DFT results

Within GGA-PBEsol, AgHg2InS4 [I-42m] (+3% uniaxial strain along [001], other dimensions held) is found to have a lowest optical phonon frequency at Γ (imaginary shown as negative) of 31.81 cm⁻¹.
Within GGA-PBEsol, Cd2C3 [C2/m, No. 12] (on the lattice of Mg2C3) is found to have a lowest optical phonon frequency at Γ (imaginary shown as negative) of 96.09 cm⁻¹.
TaW2Mo2C5 [P3m1, No. 156] was studied in GGA-PBEsol, where its lowest optical phonon frequency at Γ (imaginary shown as negative) equals 92.98 cm⁻¹, its phonon-induced electrical resistivity parallel to the basal plane at 300 K equals 16.16 μΩ·cm, its phonon resistivity ρph parallel to c at T = 300 K equals 62.06 μΩ·cm, its EPC constant λ equals 0.320 and its electronic MFP λe (T = 300 K) equals 10.34 nm.
Within GGA-PBEsol, SnC [R3m] is found to have a lowest optical phonon frequency at Γ (imaginary shown as negative) of 49.90 cm⁻¹.
Within DFT-LDA, KInSe [Cmcm, No. 63] is found to have a lowest optical phonon frequency at Γ (imaginary shown as negative) of 48.22 cm⁻¹.
1T-VTe2 (-3% biaxial strain in the (0001) plane) was studied in DFT-LDA (remark: doubtful), where its lowest optical phonon frequency at Γ (imaginary shown as negative) equals 109.2 cm⁻¹.
AlB2P2As [Imm2] was studied in r²SCAN, where its lowest optical phonon frequency at Γ (imaginary shown as negative) equals 127.6 cm⁻¹.
Within PET-MAD-S 1.6 (machine-learned potential), YGaN2 [P2/m, No. 10] is found to have a lowest optical phonon frequency at Γ (imaginary shown as negative) of -254.9 cm⁻¹.
ScNbP2 [R-3m, No. 166] was studied in GGA-PBEsol, where its lowest optical phonon frequency at Γ (imaginary shown as negative) equals 161.9 cm⁻¹.
Sc4SiSe3 [I4/mmm, No. 139] (+1% uniaxial strain along [100]) was studied in GGA-PBEsol, where its lowest optical phonon frequency at Γ (imaginary shown as negative) equals 93.96 cm⁻¹.
CsN3 [R-3m, No. 166] was studied in HSEsol, where its lowest optical phonon frequency at Γ (imaginary shown as negative) equals 101.0 cm⁻¹.
Within HISS, IrAlF6 [R-3, No. 148] is found to have a lowest optical phonon frequency at Γ (imaginary shown as negative) of 140.8 cm⁻¹.